Calculations on InN (indium nitride) (uniaxial [112̄0] strain of +1.2%) with PBEsol on HSE06 bands + SOC (remark: doubtful) yield a μ_h along the stress axis at 300 K of 46.65 cm² V⁻¹ s⁻¹. In experiments on unstrained InN (wurtzite, P63mc), the hole mobility is 30 cm²/(V s) (300 K).